According to r2SCAN, AgCu6Pt (space group P4/mmm, no. 123) has a mean atomic volume of 12.7 Å³ per atom.
At the r2SCAN level, PdNi6V2 (space group C2/m, no. 12) shows a mean atomic volume of 11.3 Å³ per atom.
According to r2SCAN+U, WTl4F6 (space group P4/mnc, no. 128) has a mean atomic volume of 22.5 Å³ per atom.
At the r2SCAN+rVV10 level, Ta3Se4S2 (space group P3m1) shows a mean atomic volume of 22.0 Å³ per atom.
At the r2SCAN level, LaRhPN (space group P4/nmm) shows a mean atomic volume of 15.8 Å³ per atom.
At the r2SCAN level, AlCu2RuSc4 (space group R-3m, no. 166) shows a mean atomic volume of 17.5 Å³ per atom.
At the r2SCAN level, GaAg2TlS4 (space group I-4, no. 82) shows a mean atomic volume of 23.6 Å³ per atom.
At the r2SCAN level, Zn6CuPt (space group R-3m, no. 166) shows a mean atomic volume of 13.6 Å³ per atom.
At the r2SCAN level, Al3Pd7 (space group C2/m, no. 12) shows a mean atomic volume of 14.4 Å³ per atom.
According to r2SCAN, V6Ge2P (space group P-62m) has a mean atomic volume of 13.7 Å³ per atom.
At the r2SCAN level, Zn2FeLa5 (space group Pbam, no. 55) shows a mean atomic volume of 28.6 Å³ per atom.
According to r2SCAN+rVV10, IrI3 (iridium(III) iodide) (space group C2/m, no. 12) has a mean atomic volume of 32.8 Å³ per atom.